DFT results

At the PET-OMat-S (machine-learned potential) level, the (11-20) surface plane of SrAuBi in P63mc, hexagonal (thickness t = 12.1 Å) shows a surface energy of 0.50 J/m2.

According to PBEsol0, Bi2Se3O10 in C2/c, monoclinic has a theoretical widest gap near the Fermi level of 5.850 eV and a theoretical gap between filled and empty levels of 5.850 eV.